Crystal & Symmetry & Functional & Orbital-resolved DOS at E$_F$ for Ba 5d (eV⁻¹ per Ba atom) \\
\hline
cubic BaBe$_{13}$ & Fm$\bar{3}$c, No. 226 & r2SCAN & 0.28 \\